Calculations on AgNaK2F6 in No. 225 with r2SCAN yield a mean Ag spin moment together with the spin it induces in its surroundings of 2 μ_B.
Calculations on CsMnC2O6 in No. 2 with r²SCAN+U yield a mean Mn spin moment together with the spin it induces in its surroundings of 4 μ_B.
Calculations on VCrIn2O6 in No. 146 with r²SCAN+U yield a mean Cr spin moment together with the spin it induces in its surroundings of 3 μ_B and a mean V spin moment together with the spin it induces in its surroundings of 2 μ_B.
Calculations on WMnMgO6 in No. 102 with r²SCAN+U yield a mean Mn spin moment together with the spin it induces in its surroundings of 3 μ_B.
With r2SCAN, we obtain for MoFe2Sr3O9 in No. 164 a mean Fe spin moment together with the spin it induces in its surroundings of 4.71 μ_B.
With r²SCAN+U, we obtain for CaVO3 in C2/c a mean V spin moment together with the spin it induces in its surroundings of 1 μ_B.
Calculations on In2CoSe4 in No. 121 with r²SCAN+rVV10 yield a mean Co spin moment together with the spin it induces in its surroundings of 3 μ_B.
With r2SCAN, we obtain for IrNdBa2O6 in No. 225 a mean Ir spin moment together with the spin it induces in its surroundings of 1.98 μ_B.
With r²SCAN+U, we obtain for CrMnNaCl6 in No. 163 a mean Mn spin moment together with the spin it induces in its surroundings of 5 μ_B and a mean Cr spin moment together with the spin it induces in its surroundings of 3 μ_B.
With r2SCAN, we obtain for AgFr2F4 in No. 64 a mean Ag spin moment together with the spin it induces in its surroundings of 1 μ_B.
Calculations on GaNiAtO6 in No. 163 with r²SCAN+U yield a mean Ni spin moment together with the spin it induces in its surroundings of 2 μ_B.
With r2SCAN, we obtain for RuAgO3 in No. 47 (remark: With all its spins parallel, the crystal lies 55 meV per spin above this order in r2SCAN, which is far less than in the model. So its spins don't follow the model, and none of these values can be relied on) a mean Ru spin moment together with the spin it induces in its surroundings of 1.4 μ_B.
With r2SCAN, we obtain for PtNi8Ge2 in No. 71 a mean Pt spin moment together with the spin it induces in its surroundings of 0.20 μ_B.
Calculations on FeTi5Sb2 in No. 140 with r2SCAN yield a mean Fe spin moment together with the spin it induces in its surroundings of 2.43 μ_B.
With r²SCAN+rVV10, we obtain for PaMnCsSe4 in No. 11 a mean Mn spin moment together with the spin it induces in its surroundings of 5 μ_B.
Calculations on NiVSb in No. 129 with r2SCAN (remark: With all its spins parallel, the crystal lies 131 meV per spin above this order in r2SCAN, which is far less than in the model. So its spins don't follow the model, and none of these values can be relied on) yield a mean V spin moment together with the spin it induces in its surroundings of 1.7 μ_B.